DFT results

Calculations on ZrTi3S5O3 (Amm2) with PBE yield a ρ_calc of 3.413 g/cc, a mean nearest-neighbour (NN) spacing of 2.081 Å, a unit-cell parameter a of 6.590 Å, a unit cell dimension b of 8.350 Å, a c-axis lattice parameter of 7.837 Å and an O–neighbour distance averaged over the 3 closest atoms of 2.072 Å.
With HSE03, we obtain for P_O (3-fold site) in MgTiO3 (C2/m, monoclinic) (substituted fraction x = 1/18) a calculated widest gap in the density of states around EF of 1.894 eV, a calculated HOMO-LUMO gap of 0.703 eV, a M_tot per cell of 1 μB and a maximum spin magnetic moment on a single atom of 0.670 μB. When undoped MgTiO3 (R-3) is measured, the band gap is 3.7 eV (298 K).
With PBEsol, we obtain for neutral V_In (site 3 of 4) in In4Al2As3Sb3 (P3m1, trigonal) (36 atoms per supercell) (remark: doubtful) a M_tot per cell of 0.339 μB and a maximum spin magnetic moment on a single atom of 0.051 μB.
With MACE-MPA-0 (machine-learned potential), we obtain for ordered PbSe0.375S0.125Te0.5 (R-3m, rhombohedral) a GH of 21.46 GPa, an E_Hill of 54.89 GPa, an elastic modulus C11 of 68.12 GPa, an elastic modulus C12 of 23.80 GPa, an elastic modulus C13 of 32.11 GPa and an elastic modulus C33 of 60.72 GPa.
With PBE, we obtain for cotunnite-type BaCl2 (010) (4.7 Å thick film) a surface energy σ of 0.12 J/m2.
Calculations on neutral W_i in ε-Fe2N-type W2C (27 atoms per supercell) with SCAN yield a N(E) within ~0.4 eV of EF of 0.438 states/eV per atom.
Calculations on Ge3SSeTe (010) (Cm, monoclinic) (8.0 Å thick film) with PET-OMAD-S (machine-learned potential) yield a surface energy σ of 0.29 J/m2.
With PBEsol, we obtain for B_C in Na2PdC2 (P-3m1, trigonal) (ε_biaxial = -1.2%, strain plane (0001) in the ordered-cell basis, B doping level 16.7%) (remark: doubtful) a M_tot per cell of 0.242 μB and a maximum spin magnetic moment on a single atom of 0.043 μB.
Calculations on a neutral Li interstitial in Ge3Si3N8 (P-6) (28-atom cell) with vdW-DF-cx yield a calculated widest gap in the density of states around EF of 2.780 eV and a calculated HOMO-LUMO gap of 0.000 eV.
Calculations on HfTi3Si8 (Amm2) with LDA yield a N(E) within ~0.4 eV of EF of 0.295 states/eV per atom.
With SevenNet-0 (machine-learned potential), we obtain for 6R-CaGe2 (11-20) (8.0 Å thick film) a surface energy σ of 0.56 J/m2.
Calculations on CsGeBr2Cl (010) (Cm, monoclinic) (12.0 Å thick film) with rSCAN (remark: doubtful: it includes the strain energy of another functional's geometry) yield a surface energy σ of 0.09 J/m2.
Calculations on Si substituting for Al (next to 3 As and 1 Sb) in GaAl4As3Sb2 (Cm) (1 in 12) with PBEsol yield a ΔE_sub of 1.55 eV.
Calculations on β-Si3N4 (0001) (4.4 Å thick film) with HSE06@PBE yield an E_vac − E_CBM of 4.07 eV. As measured, Si3N4 (amorphous) has an electron affinity of 2 eV.
With r2SCAN, we obtain for scheelite-type PbMoO4 a ρ_calc of 6.788 g/cc, a mean nearest-neighbour (NN) spacing of 1.918 Å, a unit-cell parameter a of 5.461 Å, a c-axis lattice parameter of 12.05 Å and a Mo–neighbour distance averaged over the 4 closest atoms of 1.780 Å. As measured, PbMoO4 (I41/a) has a density of 6950 kg/m³ (scheelite, 298 K) and a = 5.432 Å (tetragonal).
Calculations on Mo (001) (Im-3m, cubic) (11.0 Å thick film) with LDA (remark: doubtful: it includes the strain energy of another functional's geometry) yield a surface energy σ of 3.69 J/m2. Measurements on Mo (bcc, Im-3m) find a mean surface energy of 2.2 J/m².
With r2SCAN, we obtain for neutral P_i in zinc-blende GaP (F-43m, cubic) (Ga-rich limit, 32-atom supercell) a formation energy E_f of 5.49 eV.
With r2SCAN, we obtain for an isolated sheet of SnMoS2Se2 (Cm, monoclinic) (layer count 1) (remark: doubtful: the k-mesh, or the interpolation on it, may be too coarse) a N(E) within ~0.2 eV of EF of 0.278 states/eV per atom.
With SevenNet-l3i5 (machine-learned potential), we obtain for neutral Si_Sn in ordered Si0.5Ge0.25Sn0.25 (P-4m2, tetragonal) (32-atom simulation cell, with respect to the elemental phases) a formation energy E_f of -0.35 eV.
Calculations on the (100) surface of Ga2Al3P2As3 (Imm2) (8.0 Å film) with HSE06@PBE yield an E_vac − E_CBM of 3.89 eV.
Calculations on W_In (site 1 of 3) in ordered In1.5Al0.5O3 (R3, rhombohedral) (substituted fraction x = 1/12) with PW91 (remark: doubtful: it includes the strain energy of another functional's geometry) yield a ΔE_sub of 1.14 eV.
Calculations on InAlO3 (C2/m, monoclinic) with AM05 (remark: doubtful) yield a direction-averaged hole mass mh (harmonic mean) of 0.818 m_e.
With vdW-DF-C09, we obtain for an isolated sheet of NiSb2Te4 (R-3m, rhombohedral) (layer count 1) a N(E) within ~0.2 eV of EF of 0.728 states/eV per atom.
Calculations on ZrTi2N3 (10-10) (P-3m1, trigonal) (5.3 Å thick film) with BLYP yield an E_vac − EF of 3.30 eV.